Calculated properties

r2SCAN+U predicts that Ca7Ni12WO32 (P1) has a G-modulus of 57 GPa and an elastic modulus (E) of 149 GPa.
r2SCAN gives Nb3AsTe3 (P63/m) a G-modulus of 48 GPa and an elastic modulus (E) of 117 GPa.
r2SCAN+rVV10 gives In2ThSe3 (P21/m) a G-modulus of 10 GPa and an elastic modulus (E) of 25 GPa.
r2SCAN gives MnGa2S4 (I-4) a G-modulus of 24 GPa and an elastic modulus (E) of 62 GPa.
r2SCAN predicts that ordered Cs0.5Li3.5P2O7 (P-1) has a G-modulus of 34 GPa and an elastic modulus (E) of 85 GPa.
r2SCAN+rVV10 predicts that Zr2SnO2 (I4/mmm) has a G-modulus of 46 GPa and an elastic modulus (E) of 125 GPa.
r2SCAN predicts that Sr8CdMn3Ge8O4S24 (I-4) has a G-modulus of 20 GPa and an elastic modulus (E) of 52 GPa.
r2SCAN gives Zn3Te2Se (Imm2) a G-modulus of 27 GPa and an elastic modulus (E) of 69 GPa.
r2SCAN+U gives Y16CrMo15O48 (P-1) a G-modulus of 73 GPa and an elastic modulus (E) of 193 GPa.
r2SCAN predicts that AgHf8Zr7O32 (P1) has a G-modulus of 104 GPa and an elastic modulus (E) of 268 GPa.
r2SCAN predicts that hexagonal BaAl2O4 (P63) has a G-modulus of 42 GPa and an elastic modulus (E) of 109 GPa.
r2SCAN gives Pd7B3 (P63mc) a G-modulus of 56 GPa and an elastic modulus (E) of 152 GPa.
r2SCAN+rVV10 predicts that Sr4Ni (Cmcm) has a G-modulus of 10 GPa and an elastic modulus (E) of 25 GPa.
r2SCAN gives TiNbN2 (Pmmn) a G-modulus of 171 GPa and an elastic modulus (E) of 433 GPa.
r2SCAN predicts that CrB-type NbB has a G-modulus of 210 GPa and an elastic modulus (E) of 502 GPa.
r2SCAN predicts that Ag3BeTe4 (I-42m) has a G-modulus of 9 GPa and an elastic modulus (E) of 25 GPa.
r2SCAN predicts that IrSb (P63/mmc) has a G-modulus of 67 GPa and an elastic modulus (E) of 178 GPa.
r2SCAN gives MgGeTeO6 (P42nm) a G-modulus of 118 GPa and an elastic modulus (E) of 296 GPa.
r2SCAN gives Ti2Mo2C3 (R-3m) a G-modulus of 141 GPa and an elastic modulus (E) of 361 GPa.
r2SCAN+rVV10 predicts that C4H4N2S2 (P21/c) has a G-modulus of 5 GPa and an elastic modulus (E) of 14 GPa.
r2SCAN gives MgZnGe (F-43m) a G-modulus of 32 GPa and an elastic modulus (E) of 82 GPa.
r2SCAN gives Mg2MoO5 (C2/m) a G-modulus of 31 GPa and an elastic modulus (E) of 78 GPa.
r2SCAN gives Mn2Pd4InSb (R-3m) a G-modulus of 29 GPa and an elastic modulus (E) of 82 GPa.
r2SCAN+U+rVV10 predicts that orthorhombic CuGeO3 (Pmma) has a G-modulus of 35 GPa and an elastic modulus (E) of 89 GPa.